1. Sc4Ir2PdZn [R-3m], neutral Pd-on-Zn antisite, 32-atom cell, from the pure elements: DFT-PBEsol (remark: doubtful) E_form -1.03 eV
2. Cs4AsI [R-3m], neutral Cs vacancy (next to 1 As), 24-atom cell, from the pure elements: AM05 (remark: doubtful: it includes the strain energy of another functional's geometry) E_form 0.80 eV
3. Ga5NAs4 [Imm2], neutral Ga vacancy (next to 2 N), 30-atom cell, from the pure elements: OFR2 (remark: doubtful: it includes the strain energy of another functional's geometry) E_form 2.50 eV
4. Ti5Ta2Nb [Fmm2], neutral Ta-on-Nb antisite, 32-atom cell, from the pure elements: r²SCAN+SOC (remark: doubtful: it includes the strain energy of another functional's geometry) E_form 0.01 eV